Calculated properties

bare Cu(111) slab, reaction [C4H9S]* + Hf(MeCp)2Me(OMe) → Me* + [C4H9S]Hf(MeCp)2(OMe)* (Hf(MeCp)2Me(OMe) = methoxo(methyl)bis(methylcyclopentadienyl)hafnium) at a full inhibitor layer of butanethiol (bound by BuSH → C4H9S* + ½ H2; 6.1 per nm²), lateral cell area 1.48 nm², under 10 Pa of gas by transition-state theory on r²SCAN+rVV10 (remark: not checked against measurements; a higher saddle may lie on the way; an inhibitor lifts off the surface, over an unknown barrier; from a constrained structure, not a true saddle; includes a rearrangement of the surface; the top may be a constrained point on the way into the layer; with estimated vibrations) -> Arrhenius E_a of the reaction from the adsorbed state at 250 °C 2.45 eV, log10 A (s⁻¹), reaction from the adsorbed state, 250 °C 11.6, log10 of the rate constant from the adsorbed state in s⁻¹ at 250 °C -12.0, base-10 logarithm of the per-site forward rate in s⁻¹ at 250 °C, assuming no reverse reaction -22.6
amorphous SiO₂ with 4.1 OH/nm², reaction C5H9O2* + H2 → tBuCOOH + H* at a full inhibitor layer of pivalic acid (bound by tBuCOOH + OH* → C5H9O2* + H2O; 2.8 per nm²), lateral cell area 1.45 nm², under 10 Pa of gas by transition-state theory on optB88-vdW//r²SCAN+rVV10 (remark: r2SCAN+rVV10 missed its lab check on layers' densities and losses; one patch of a glass that a learned potential made; the slab has a lower form) -> Arrhenius E_a of the reaction from the adsorbed state at 250 °C 1.88 eV, log10 of the rate constant from the adsorbed state in s⁻¹ at 250 °C -8.3, base-10 logarithm of the reverse rate coefficient in s⁻¹ at 250 °C 1.5, lg(k_des/s⁻¹) for gaseous product desorption, T = 250 °C 11.0, log10 of the reaction probability at 250 °C -20.0
amorphous TiO₂ with 4.1 OH/nm², reaction O-H* + Ru(EtCp)2 → O-Ru(EtCp)* + EtCpH (Ru(EtCp)2 = bis(ethylcyclopentadienyl)ruthenium) at a full inhibitor layer of pyridine (bound by pyridine + H* → C5H6N*; 1.4 per nm²), lateral cell area 1.46 nm², under 10 Pa of gas by transition-state theory on r²SCAN+rVV10 (remark: not checked against measurements; one patch of a glass that a learned potential made; the reference layer relaxed to a lower form; with estimated vibrations) -> Arrhenius E_a of the reaction from the adsorbed state at 250 °C 2.29 eV, log10 A (s⁻¹), reaction from the adsorbed state, 250 °C 12.7, log10 of the rate constant from the adsorbed state in s⁻¹ at 250 °C -9.3, base-10 logarithm of the reverse rate coefficient in s⁻¹ at 250 °C 6.3, E_a for desorption of the gaseous product (Arrhenius, 250 °C) 0.79 eV, log10 of the product desorption prefactor in s⁻¹ (250 °C) 18.3
bare Mo(110) slab, reaction HfCl4 → HfCl3* + Cl* at a full inhibitor layer of bis(dimethylamino)dimethylsilane (bound by SiMe2(NMe2)2 → SiC6H17N2* + ½ H2; 2.0 per nm²), lateral cell area 1.54 nm², under 10 Pa of gas by transition-state theory on r²SCAN+rVV10 (remark: not checked against measurements; from a constrained structure, not a true saddle; the inhibitors move aside, over an unknown barrier; the top may be a constrained point on the way into the layer; with estimated vibrations) -> Arrhenius E_a of the reaction from the adsorbed state at 250 °C 0.64 eV, log10 A (s⁻¹), reaction from the adsorbed state, 250 °C 12.8, log10 of the rate constant from the adsorbed state in s⁻¹ at 250 °C 6.7, base-10 logarithm of the reverse rate coefficient in s⁻¹ at 250 °C -7.6, log10 of the reaction probability at 250 °C -5.9
bare Ru(0001), reaction Hf(NEtMe)4 → C12H31HfN4* + H* (by C-H scission; Hf(NEtMe)4 = tetrakis(ethylmethylamido)hafnium) at a full inhibitor layer of pyridine (bound by pyridine → pyridine*; 2.5 per nm²), less one molecule per cell,, 1.57 nm² cell, gas at 10 Pa by transition-state theory on r²SCAN+rVV10 (remark: not checked against measurements; with estimated vibrations) -> Arrhenius E_a of the reaction from the adsorbed state at 250 °C 0.44 eV, log10 A (s⁻¹), reaction from the adsorbed state, 250 °C 9.7, log10 of the rate constant from the adsorbed state in s⁻¹ at 250 °C 5.5, base-10 logarithm of the reverse rate coefficient in s⁻¹ at 250 °C 7.8, log10 of the reaction probability at 250 °C -2.5
bare Pt(111), reaction MoCl5 → MoCl4* + Cl* at a full inhibitor layer of acetylacetone (enol) (bound by Hacac → C5H7O2* + ½ H2; 2.4 per nm²), less one molecule per cell,, 1.67 nm² cell, gas at 10 Pa by transition-state theory on rev-vdW-DF2//r²SCAN+rVV10 (remark: not checked against measurements; its electronic state is in doubt; with estimated vibrations) -> Arrhenius E_a of the reaction from the adsorbed state at 400 °C 0.36 eV, log10 of the rate constant from the adsorbed state in s⁻¹ at 400 °C 10.5, base-10 logarithm of the per-site forward rate in s⁻¹ at 400 °C, assuming no reverse reaction 4.1
amorphous HfO₂ with 6.7 OH/nm², reaction O-H* + HfCl4 → O-HfCl3* + HCl at a full inhibitor layer of butylphosphonic acid (bound by BuPO3H2 + OH* → PC4H10O3* + H2O; 3.3 per nm²), less one molecule per cell,, lateral cell area 1.19 nm², under 10 Pa of gas by transition-state theory on rev-vdW-DF2//r²SCAN+rVV10 (remark: not checked against measurements; an unconfirmed saddle; one patch of a glass that a learned potential made; with estimated vibrations) -> Arrhenius E_a of the reaction from the adsorbed state at 250 °C 0.28 eV, log10 of the rate constant from the adsorbed state in s⁻¹ at 250 °C 10.5, log10 of the reaction probability at 250 °C 0.0
bare W(110), reaction AlMe2(OiPr) → AlMe(OiPr)* + Me* (AlMe2(OiPr) = isopropoxodimethylaluminium) at a full inhibitor layer of acetic acid (bound by AcOH → C2H3O2* + ½ H2; 7.4 per nm²), less one molecule per cell,, 1.48 nm² cell, gas at 10 Pa by transition-state theory on r²SCAN+rVV10 (remark: not checked against measurements; from a constrained structure, not a true saddle; the inhibitors move aside, over an unknown barrier; with estimated vibrations) -> Arrhenius E_a of the reaction from the adsorbed state at 250 °C 1.20 eV, log10 A (s⁻¹), reaction from the adsorbed state, 250 °C 10.7, log10 of the rate constant from the adsorbed state in s⁻¹ at 250 °C -0.8, base-10 logarithm of the reverse rate coefficient in s⁻¹ at 250 °C -3.2, log10 of the reaction probability at 250 °C -15.1
amorphous Si₃N₄ with 4.3 NH₂ and 4.3 NH per 100 Å² of surface, reaction [C7H5O2]* + Ru(tmm)(CO)3 → [C7H5O2]Ru(tmm)(CO)2* + CO (Ru(tmm)(CO)3 = tricarbonyl(trimethylenemethane)ruthenium) at a full inhibitor layer of benzoic acid (bound by PhCOOH + NH2* → C7H5O2* + NH3; 4.3 per nm²), less one molecule per cell,, lateral cell area 1.16 nm², under 10 Pa of gas by transition-state theory on optB88-vdW//r²SCAN+rVV10 (remark: not checked against measurements; its edge-sharing tetrahedra may be unusually reactive; one patch of a glass that a learned potential made; the slab has a lower form; with estimated vibrations) -> Arrhenius E_a of the reaction from the adsorbed state at 250 °C 1.79 eV, log10 of the rate constant from the adsorbed state in s⁻¹ at 250 °C -3.8, base-10 logarithm of the reverse rate coefficient in s⁻¹ at 250 °C 11.7, log10 of the reaction probability at 250 °C -15.2
amorphous Al₂O₃ with 7.2 OH/nm², reaction O-H* + SiMe2(nOct)(NMe2) → O-SiMe2(nOct)* + HNMe2 (SiMe2(nOct)(NMe2) = (dimethylamino)dimethyl(octyl)silane), lateral cell area 2.22 nm², under 10 Pa of gas by transition-state theory on rev-vdW-DF2//r²SCAN+rVV10 (remark: this method missed its lab check on sticking probabilities; a lower path may exist; crowded by its periodic images; one patch of a glass that a learned potential made; the slab has a lower form) -> Arrhenius E_a of the reaction from the adsorbed state at 250 °C 1.08 eV, log10 of the rate constant from the adsorbed state in s⁻¹ at 250 °C 2.7
bare TiN(100), reaction [C2F3O2]* + Ru(EtCp)2 → EtCp* + [C2F3O2]Ru(EtCp)* (Ru(EtCp)2 = bis(ethylcyclopentadienyl)ruthenium) at a full inhibitor layer of CF3COOH (bound by CF3COOH → C2O2F3* + ½ H2; 5.6 per nm²), less one molecule per cell,, 1.78 nm² cell, gas at 10 Pa by transition-state theory on r²SCAN+rVV10 (remark: not checked against measurements; a lower path may exist; from a constrained structure, not a true saddle; with estimated vibrations) -> Arrhenius E_a of the reaction from the adsorbed state at 250 °C 4.89 eV, log10 A (s⁻¹), reaction from the adsorbed state, 250 °C 13.5, log10 of the rate constant from the adsorbed state in s⁻¹ at 250 °C -33.6, log10 of the reaction probability at 250 °C -46.4
H-passivated Si(100)-2×1 with each dimer atom bonded to one H, reaction [C4H10O3P]* + Ru(tmm)(CO)3 → [C4H10O3P]Ru(tmm)(CO)2* + CO (Ru(tmm)(CO)3 = tricarbonyl(trimethylenemethane)ruthenium) at a full inhibitor layer of butylphosphonic acid (bound by BuPO3H2 + H* → PC4H10O3* + H2; 5.1 per nm²), less one molecule per cell,, lateral cell area 1.18 nm², under 10 Pa of gas by transition-state theory on HSE06-D3(BJ)//r²SCAN+rVV10 (remark: not checked against measurements; from a constrained structure, not a true saddle; with estimated vibrations) -> Arrhenius E_a of the reaction from the adsorbed state at 250 °C 2.38 eV, log10 of the rate constant from the adsorbed state in s⁻¹ at 250 °C -8.6, base-10 logarithm of the reverse rate coefficient in s⁻¹ at 250 °C 10.6, log10 of the reaction probability at 250 °C -22.0